HSE06 (relaxed in HSE06) run on interstitial F in amorphous In-Ga-Zn oxide (In:Ga:Zn = 2:2:1), at a site where it rests at charge -1 as a fluoride ion, with F bonded to Zn at 2.01 Å, In at 2.24 Å, In at 2.27 Å, Fermi level at the conduction band minimum, against ½F2 (remark: a learned potential made the glass; not checked against measurements; one site in one model) finished: formation energy (charge -1) = -3.81 eV
LAK on r2SCAN geometries run on amorphous InGaZnO_x (In/Ga/Zn molar ratio 1/4/1), Ga atom (bonded to 4 O; 3.89 Å from the defect) at interstitial H (charge +1; as a hydroxyl; nearest metals Ga at 2.4 Å, Ga at 2.5 Å, Ga at 2.6 Å, Ga at 2.6 Å and In at 2.7 Å) (remark: such values missed their lab check; a learned potential made the glass) finished: quadrupole coupling C_Q of ⁷¹Ga = 24.3 MHz
r2SCAN + T-matrix and Boltzmann transport run on 4H-silicon carbide, B on the Si site (BSi), 4H phase, 1×10²⁰ cm⁻³ defects on Si h sites, charge state -1, without free-carrier scattering, orientationally averaged (remark: this method missed its lab check on dopants that give free carriers) finished: lattice thermal conductivity at 300 K (with only the defect's mass change) = 371 W/(m K)
r2SCAN+rVV10 run on amorphous SiN:H network in which H makes up 20% of the atoms (Si44N62H26 cell), one Ne atom, most stable site in a single supercell, center 2.18 Å from the nearest unperturbed host atom, shortest guest–host distance d(Ne–H) = 2.26 Å (remark: not checked against measurements; the glass is a bond-switching model) finished: solution energy (from the free gas, negative if bound) = 0.01 eV, zero-point correction to the solution energy = 0.02 eV
DFT (r2SCAN) run on cobalt aluminide (Pm-3m), S at an interstitial site (S(i)), p(H2S) = p(H2) = 1 bar, assuming no compound formation (remark: not checked against measurements; run without spin, though r2SCAN would give the crystal moments; the small cell strains the interstitial, raising its energy) finished: log10 of the solubility in S atoms per host atom (100 °C) = -86.1, log10 of the solubility in S atoms per host atom (400 °C) = -48.7, log10 of the solubility in S atoms per host atom (800 °C) = -31.3
rev-vdW-DF2//r2SCAN+rVV10 run on amorphous SiO2 surface bearing 4.1 OH groups per nm², dichlorobis(cyclopentadienyl)hafnium adsorbed on a full inhibitor layer of bis(dimethylamino)dimethylsilane (bound by SiMe2(NMe2)2 + H* → SiC4H12N* + C2H7N; 2.1 per nm²), 1.45 nm² surface unit cell (remark: not checked against measurements; one patch of a glass that a learned potential made; the slab has a lower form) finished: molecular adsorption energy (negative if bound) = -0.81 eV
r2SCAN+rVV10 run on wurtzite-structure AlN with 50% of its cation sites occupied by Sc, (0001) film, biaxial strain ε = 0%, one quasi-random cation arrangement in an Al24Sc24N48 cell finished: mean Bader charge of Al = 2.49 e, mean Bader charge of Sc = 1.88 e, mean Bader charge of N = -2.19 e
PBEsol ΔSCF on r2SCAN+rVV10 geometries run on pristine cobalt (0001) substrate, surface Co atom (bonded to H and 9 Co, and to Ge of the adsorbate; 0.1 Å above the adsorbate-free surface's top heavy atom; one of 3 alike) beside reacted GeH4 (split into GeH (on Co) and 3 × H (on Co)), coverage 1.19 × 10¹⁴ cm⁻² (remark: its lab check passed, but had no case like this; other products may be lower; about the mean of a spin-split line) finished: core-level Co 2p3/2 binding-energy shift (relative to the substrate's own line) = -0.12 eV
DFT (r2SCAN) run on α-alumina (R-3c), C on the Al site paired with F on the O site (CAl–FO), energetically preferred configuration in each charge state (remark: not checked against measurements) finished: lowest principal value of the elastic dipole (positive if it expands the crystal) (charge +2, Fermi level at the valence band top) = -5.5 eV, middle principal value of the elastic dipole (positive if it expands the crystal) (charge +2, Fermi level at the valence band top) = -4.0 eV, highest principal value of the elastic dipole (positive if it expands the crystal) (charge +2, Fermi level at the valence band top) = 23.0 eV
PBEsol + Landauer transport run on Ta at the Σ11 (113)[1-10] symmetric tilt grain boundary in bcc Mo, substituting for Mo, 3.04 solute atoms per nm² (remark: the same calculation in r2SCAN missed its lab check on pure metals' clean boundaries; may not be converged) finished: specific resistance added to the clean boundary's = -0.025 fΩ m², specific resistance = 0.792 fΩ m², mean electron reflection probability = 49.9 %, Landauer conductance per area = 0.6303 ×10¹⁵ S/m²
r2SCAN+rVV10 run on Er-doped, O-deficient tetragonal ZrO2 (P42/nmc) with Er on 12.5% of cation sites and compensating vacancies on 3.12% of O sites, fully relaxed, single Zr28Er4O62 SQS (remark: not checked against measurements; 4f levels left out) finished: computed band gap (counting any defect levels) = 4.41 eV
optB88-vdW//rev-vdW-DF2 run on (211) iridium surface (Fm-3m) (remark: not checked against measurements) finished: surface energy = 2.88 J/m²
r2SCAN + defect scattering theory run on AlMo3 (Pm-3n) (remark: not checked against measurements) finished: residual resistivity per at.% of excess Mo (dilute limit, with Mo on Al's site as the compensating defect) = 40.9 μΩ cm, residual resistivity per at.% of excess Al (dilute limit, with Al on Mo's site as the compensating defect) = 33.4 μΩ cm
DD-RSH-CAM run on cubic indium phosphide (F-43m), Co at an interstitial site (Co(i)) (remark: a lower state may be missing; this method missed its lab check on levels) finished: emission width at 300 K (hole capture at charge +1) = 0.31 eV
r2SCAN-D4//ωB97X-D3(BJ) run on gas-phase dissociative ionization e⁻ + Ru(PhEt)(dmbd) → Ru(dmbd) + PhEt⁺ + 2 e⁻, PhEt: ethylbenzene, dmbd: 2,3-dimethylbutadiene (remark: not checked against measurements) finished: thermochemical threshold energy at 0 K = 11.62 eV
rev-vdW-DF2 run on CCHCHC* → 2 CHC* on Ni(111) finished: C-C distance in the transition state (breaking bond) = 1.98 Å, magnitude of the transition state's imaginary frequency (rigid slab) = 335 cm-1, net Bader charge on the adsorbate in the transition state = -1.16 e, zero-point correction to the forward barrier = -0.11 eV
hybrid DFT (HSE06) run on Y on Se's site in free-standing monolayer 1T-PtSe2 (remark: the same atoms are lower as another defect; such values missed their lab check) finished: transition level above valence band (+1/0) = 0.36 eV, transition level below conduction band (+1/0) = 1.62 eV, transition level relative to the vacuum level (+1/0) = -5.77 eV, transition level above valence band (0/-1) = 0.90 eV, transition level below conduction band (0/-1) = 1.08 eV, transition level relative to the vacuum level (0/-1) = -5.23 eV
ωB97M-V//r2SCAN+rVV10 run on alpha-AlF3 (01-12), 5-fold coordinated site, reaction AlBr* + F* + SiBr4(g) → AlBr2* + SiFBr3(g) at a top Al atom (originally bonded to 5 F), surface unit cell of 1.92 nm² (remark: not checked against measurements; a state may be metastable) finished: reaction energy of the ligand's uptake = -0.01 eV
DFT (PBEsol) run on one layer of pseudomorphic W on Ta(110) (remark: the added element's arrangement is assumed) finished: work function = 4.79 eV
DFT (r2SCAN) run on single O2 molecule in an interstitial position in amorphous 1:1 In-Zn oxide, at a site beside a void where it rests at charge 0 as a triplet O2 molecule, with O bonded to Zn at 2.39 Å, and O bonded to Zn at 2.46 Å (remark: a learned potential made the glass; not checked against measurements, and a related check on crystals missed; one site in one model; includes a lasting rearrangement of the glass) finished: effective correlation energy U = 0.11 eV
r2SCAN-D4/SMD//B3LYP-D4 with no outer waters run on aqueous conversion of [TiO(C2F3O2)(OH)(H2O)3] (distorted octahedral, singlet, ligand bound by 1 carboxyl O) to [TiO(C2F3O2)(OH)(H2O)2] (square pyramidal, singlet, ligand bound by 1 carboxyl O), balanced by liquid water; ligand, in any protonation state: trifluoroacetate (remark: not checked against measurements) finished: standard Gibbs energy change at 25 °C = 4.6 kJ/mol
hybrid DFT (HSE06) run on N_O defect in a-In-Ga-Zn-O with a cation ratio of In:Ga:Zn = 2:1:3, O site originally coordinated by three In (2.10, 2.10, 2.26 Å) and one Zn (2.17 Å) (remark: a learned potential made the glass; not checked against measurements, and a related check on crystals missed; the RPA puts such levels lower in energy; one site in one model) finished: transition level below conduction band (+1/-1) = 0.49 eV
r2SCAN-D4/SMD//B3LYP-D4 run on Si–Si bond breaking by F⁻ attack on SiH2(SiH3)-SiH3 in water (cluster model for Si), no further explicit waters, etchant at 1 mol/L (remark: this method missed its lab check; with so few waters the separated reactants lie too high, so the etchant seems too reactive) finished: Gibbs energy of the reactant complex relative to the separated reactants (25 °C) = 14.6 kJ/mol, Gibbs energy of the product complex relative to the separated reactants (25 °C) = 15.7 kJ/mol
RPBE + dilute-defect thermodynamics with r2SCAN vibrations run on HfAl3 (I4/mmm), vacancy on the Hf sublattice (VHf), D0₂₂ phase (remark: the same calculation in r2SCAN missed its lab check on diffusion in compounds) finished: log10 of the equilibrium concentration per lattice site at 400 °C (stoichiometric crystal) = -12.7, log10 of the equilibrium concentration per lattice site at 400 °C (0.2 at.% excess Al) = -5.0, log10 of the equilibrium concentration per lattice site at 400 °C (0.2 at.% excess Hf) = -16.8
HSE06 on r2SCAN geometries run on amorphous InGaZnO_x (In/Ga/Zn molar ratio 10/1/1), O atom (bonded to 3 In and 1 Zn; 3.98 Å from the defect) at an O vacancy holding two H (charge 0; as two H on metals; the missing O was bonded to 3 In and 1 Zn; nearest metals In at 2.1 Å, In at 2.2 Å, Zn at 2.3 Å, In at 3.1 Å and In at 3.2 Å) (remark: such values missed their lab check; a learned potential made the glass; the sign means little, as η is near 1) finished: quadrupole coupling C_Q of ¹⁷O = -1.56 MHz
PBEsol + Boltzmann transport with a constant mean free path run on Pd3B (Pnma), r2SCAN structure, axes c < a < b (remark: the same calculation in r2SCAN missed its lab check) finished: ordinary weak-field Hall coefficient at 295 K (negative if electron-like) (field along a) = 0.655 ×10⁻¹⁰ m³/C, ordinary weak-field Hall coefficient at 295 K (negative if electron-like) (field along b) = 1.40 ×10⁻¹⁰ m³/C, ordinary weak-field Hall coefficient at 295 K (negative if electron-like) (field along c) = -5.53 ×10⁻¹⁰ m³/C, ordinary weak-field Hall coefficient at 295 K (negative if electron-like) (averaged over directions) = -1.16 ×10⁻¹⁰ m³/C
transition-state theory with Eckart tunneling on r2SCAN-D4//ωB97X-D3(BJ) run on the gas-phase reaction NH3 + Si(CH3)(OSiH3)3 → CH4 + Si(NH2)(OSiH3)3, second reactant: a molecular model of a methyl; surface modeled: a low-k organosilicate (remark: not checked against measurements) finished: log10 of the rate constant in cm³ molecule⁻¹ s⁻¹ (100 °C, high-pressure limit) = -40.3, log10 of the rate constant in cm³ molecule⁻¹ s⁻¹ (200 °C, high-pressure limit) = -34.7, log10 of the rate constant in cm³ molecule⁻¹ s⁻¹ (300 °C, high-pressure limit) = -31.0, log10 of the rate constant in cm³ molecule⁻¹ s⁻¹ (400 °C, high-pressure limit) = -28.3
G0W0 from r2SCAN + r2SCAN relaxation energies run on rutile tin dioxide, Se on the O site (SeO) (remark: an unsure finite-size correction; the host's gap may be too narrow; not converged with the cell's size; not checked against measurements) finished: transition level above valence band (+6/+4) = 0.63 eV
PBE0-D3(BJ)//ωB97X-D3(BJ) run on electron-attachment-induced fragmentation of vapor-phase TaOBr into TaBr⁻ and neutral O (remark: not checked against measurements; a ground state's spin is unsure) finished: thermochemical threshold energy at 0 K = 6.66 eV
HSE06 ΔSCF on r2SCAN+rVV10 geometries run on silicon (100) surface in the 2×1 reconstruction with one fluorine atom bonded to each dimer atom, O atom (in OH; bonded to H, and to Si of the surface; accepting an H bond from O) of reacted H2O2 (split into 2 × OH (on Si)), coverage 0.85 × 10¹⁴ cm⁻² (remark: other products may be lower) finished: core-level O 1s binding energy (from the vacuum level of the adsorbate-free surface, calibrated to one measured line) = 539.27 eV
PBE0-D3(BJ) run on the gas-phase reaction AlH2(NMe2) → AlH(NMe2) + H (remark: not checked against measurements) finished: bond dissociation enthalpy at 298 K = 338.3 kJ/mol, reaction entropy at 298 K and 1 bar = 122 J/(mol K)
HSE06 on r2SCAN geometries run on amorphous In-Ga-Zn oxide (In:Ga:Zn = 1:1:2), In atom (bonded to 5 O at 2.09 to 2.19 Å), defect-free, quenched sample 5 (remark: such values missed their lab check, which had only other elements; a learned potential made the glass) finished: quadrupole coupling C_Q of ¹¹⁵In = 225 MHz